Computed values

DFT-PBEsol predicts that PdS (palladium sulfide) (P63/mmc) (+1% biaxial strain in the (0001) plane) has a strain along the (0001) plane normal of -1.046 %. revTPSS predicts that Ru2Al3 (I4/mmm) (-0.5% biaxial strain in the (001) plane) has an average DOS within approximately ±0.2 eV of the Fermi level of 0.260 states/eV per atom. DFT-r2SCAN gives ScInC3N6 (Cm) (on the lattice of YScC3N6) an average nearest-neighbor distance ⟨d_NN⟩ of 1.390 angstrom and an average of the 7 shortest interatomic distances from the In site of 2.385 angstrom. DFT-PBEsol gives HfWB2 (Amm2) a theoretical bandgap energy of 0.00 eV. DFT-HSE06 gives PtNi3Cu2 (P-3m1) (remark: doubtful) a mean atomic volume of 12.6 Å³/atom. BEEF-vdW predicts that TiNb2TaC4 (P2/m) has an enthalpy of formation of -0.71 eV/atom. rVV10 gives C13H6S12 (P-1) a lattice constant a of 6.361 angstrom, a lattice constant b of 9.058 angstrom, a length of lattice vector c of 17.30 angstrom, a ρ of 1.959 g/cm3 and an average nearest-neighbor distance ⟨d_NN⟩ of 1.438 angstrom. r2SCANh gives BaRuO4 (I41/amd) a theoretical bandgap energy of 2.11 eV.